First-principles data

Crystal  Symmetry  Case  Theory  Remark  Result
gold  Fm-3m  Zn on a lattice site (ZnAu)  PBEsol + defect scattering theory  spin-orbit coupling would change it  residual resistivity per atomic percent in the dilute limit 0.758 μΩ cm per at.%
dissociation of adsorbed CH3CHCH2 into CH3CHCH* and H* on Si-terminated t-MoSi2(112) (tetragonal)  -  -  harmonic transition-state theory on rev-vdW-DF2  this method missed its lab check on barriers; the surface itself rearranges  base-10 logarithm of the forward reaction rate constant in s⁻¹ at 200 °C 1.8; base-10 logarithm of the forward reaction rate constant in s⁻¹ at 300 °C 3.8; base-10 logarithm of the forward reaction rate constant in s⁻¹ at 400 °C 5.1; lg(k_rev/s⁻¹) at 300 °C, site-normalised, unit coverages 2.1; reactive sticking coefficient at 300 °C (log10) -3.6
ligand exchange reaction [Al(H2O)6]³⁺ + C6H5O⁻ → [Al(C6H5O)(H2O)5]²⁺ + H2O in water  -  ligand, in any protonation state: phenolate  DLPNO-CCSD(T)/CBS//B3LYP-D4 plus ωB97M-V/SMD solvation with no outer waters  the same calculation in ωB97M-V/SMD missed its lab check; the method's mean absolute error on like measurements is 9.5 log units  log10 of the complex formation constant at 25 °C 16.7
titanium mononitride  Fm-3m  under [100] uniaxial compressive stress  r²SCAN  -  energy increase ΔE over the unstrained state at 0.8% compressive strain 1.1 meV per atom; energy increase ΔE over the unstrained state at 2% compressive strain 7.3 meV per atom; energy increase ΔE over the unstrained state at 4% compressive strain 31.6 meV per atom; energy increase ΔE over the unstrained state at 6% compressive strain 77.4 meV per atom; energy increase ΔE over the unstrained state at 8% compressive strain 149.7 meV per atom; energy increase ΔE over the unstrained state at 10% compressive strain 254.7 meV per atom
CH2C(C)C(C)CO adsorbed on Ru(0001)  -  -  r2SCAN+rVV10//rev-vdW-DF2  the same calculation in rev-vdW-DF2 missed its lab check  formation energy referenced to gas-phase CH4, H2O and H2 7.75 eV
Rh(111)/W(110)/Rh(111) heterostructure (fcc/bcc/fcc, 7 atomic planes of W)  -  written from the bottom layer up, lattice-matched with 6:5:6 surface cells, strains up to 2.6%, close-packed rows misoriented by 19° at the lower interface and 19° at the upper, upper lead a twin of the lower  r²SCAN  an idealized interface  interlayer separation d (lower Rh/W) 2.24 Å; shortest Rh–W bond length between the bottom Rh and the W film 2.44 Å
Nb_Mo with an adjacent Te vacancy in freestanding single-layer 2H-MoTe2  -  -  dielectric-dependent range-separated hybrid r2SCAN  such values missed their lab check  (+1/0) defect level above the top of the valence band -0.05 eV; (+1/0) defect level below the bottom of the conduction band 1.95 eV; (+1/0) transition level referenced to vacuum -5.45 eV; (0/-1) defect level above the top of the valence band 0.75 eV; (0/-1) defect level below the bottom of the conduction band 1.15 eV; (0/-1) transition level referenced to vacuum -4.65 eV
hydroxylated α-Al2O3(0001) (15.3 bridging OH/nm²)  -  ordered monolayer of the aminosilane C12H29NSi (O-H* + R-SiMe2(NMe2) → O-SiMe2R* + HNMe2, R = octyl), molecules packed at 2.56 per nm², 2 to a cell  rev-vdW-DF2  this kind of calculation missed its lab check  monolayer thickness d between the uppermost atoms of the uncoated substrate and of the molecules, neglecting H 9.9 Å
AlN (wurtzite), Y content 16.7% of cation sites  -  biaxially strained (+3%) (0001) film, single Al40Y8N48 SQS, coherent polarization reversal through the layered hexagonal phase  HSE06 on r2SCAN+rVV10 geometries  not checked against measurements  polarization switching barrier 216.9 meV per formula unit
one Zn atom replacing one Si atom 4.5 Å under the Si-terminated (011) face of IrSi  -  axis convention b < a < c  RPBE on rescaled rev-vdW-DF2 geometries  the same calculation in rev-vdW-DF2 missed its lab check on pure metals  energy to replace one silicon atom with zinc using the elemental solids as reservoirs 1.73 eV
α-cristobalite SiO2(101) with 4.9 single silanols per nm²  -  etch step (*CH2)(*O)2SiF + HF(g) + NH3(g) → (*CH2)(*O)SiF2 + *OH + NH3(g) (HF breaking the Si-O back bond, with NH3 as the proton's relay; CH2 in place of one of the site's O neighbours), 1.63 nm² cell  rev-vdW-DF2//r2SCAN+rVV10  not checked against measurements; a better way to the gas may need less  desorption energy E_des of the volatile product 0.62 eV
gaseous CuCp(PEt3)  -  -  PBE0-D3(BJ)  -  dipole moment of the molecule, μ 5.00 D; HOMO energy level -5.37 eV; calculated ΔE_HOMO-LUMO 5.06 eV; zero-point energy (ZPE) 745.1 kJ/mol; S⦵(298 K) 561 J/(mol K); harmonic ν̃ of the most intense IR band 782 cm⁻¹